Within DFT-PBE, ScGaAl2O6 in #146 is found to have a hole mass (harmonic mean over directions) of 1.696 m_e.
WMoO6 in #6 (+3.6% (001) biaxial strain, out-of-plane dimension fixed) was studied in rev-vdW-DF2 (remark: doubtful), where its hole mass (harmonic mean over directions) equals 2.360 m_e.
Within GLLB-SC, CdZn3S4 in #156 (sheared by +6.75% between the [0001] and [11-20] axes) is found to have a hole mass (harmonic mean over directions) of 0.697 m_e.
Sn4S2SeTe in #6 (biaxially strained by -1% in the (100) plane) was studied in GLLB-SC, where its hole mass (harmonic mean over directions) equals 0.364 m_e.
Within GLLB-SC, Tl2TeCl6 in #225 ([001] axis strained uniaxially by +2%) is found to have a hole mass (harmonic mean over directions) of 2.483 m_e.
Within SCAN, KYSn2O6 in #225 (remark: doubtful) is found to have a hole mass (harmonic mean over directions) of 1.033 m_e.
Sn2Ge2SSe3 in #6 was studied in vdW-DF-cx, where its hole mass (harmonic mean over directions) equals 0.455 m_e.
Within DFT-PBEsol, MgV2O6 in C2/m (-0.8% uniaxial strain along [100]) is found to have a hole mass (harmonic mean over directions) of 3.686 m_e, an energy relative to the unstrained cell of 0.117 meV/atom and a uniaxial stress, positive in tension of -0.190 GPa.
Within DFT-PBE, InGaAl2O6 in #146 (-3% (10-10) biaxial strain, out-of-plane dimension fixed) (remark: doubtful) is found to have a hole mass (harmonic mean over directions) of 1.721 m_e.
Within DFT-PBEsol, In2GaAlO6 in #146 (remark: doubtful) is found to have a hole mass (harmonic mean over directions) of 1.875 m_e.
Within DFT-PBE, a free-standing 2D crystal of ZnHgBr4 (ε_biax = +2.4% in plane) is found to have a hole mass (harmonic mean over directions) of 1.006 m_e, an energy relative to the unstrained cell of 6.220 meV/atom and a mean in-plane stress, positive in tension of 0.880 N/m.
Within DFT-PBE, TiSiC2 in #160 is found to have a hole mass (harmonic mean over directions) of 1.421 m_e.
Within mBJ, BaPbHf2O6 in #107 is found to have a hole mass (harmonic mean over directions) of 1.201 m_e.
Ag2ClI in #166 was studied in DFT-r2SCAN, where its hole mass (harmonic mean over directions) equals 0.505 m_e.
magnesium selenide in #186 (fixed MgS cell) was studied in DFT-PBE, where its hole mass (harmonic mean over directions) equals 0.580 m_e.
BST50 in #6 (biaxially strained by -0.8% in the (100) plane) was studied in vdW-DF-cx (remark: doubtful), where its hole mass (harmonic mean over directions) equals 1.152 m_e.